Compound  Space group  Theory  Result
Na2MgGe5  I-42d  DFT-r2SCAN  theoretical band gap 0.86 eV
EuVN2  R-3m  DFT-PBE  magnetic moment 1.49 μB per atom
BiFeO4  P2/c  DFT-r2SCAN  volume 11.8 Å³ per atom
RbAgO  I4/mmm  DFT-PBE  density 4.53 g/cm³; energy above competing phases -94 meV/atom; cohesive energy 2.92 eV/atom
Gd6PdGaAl  Immm  DFT-r2SCAN  magnetic moment 5.15 μB per atom
CsCdAs  P63/mmc  DFT-HSE06  theoretical band gap 0.47 eV
K2Tl3Mo2I11  C2/m  r²SCAN+rVV10  volume 42.0 Å³ per atom
Cd2GeS4  Fd-3m  r²SCAN+rVV10  theoretical band gap 0.14 eV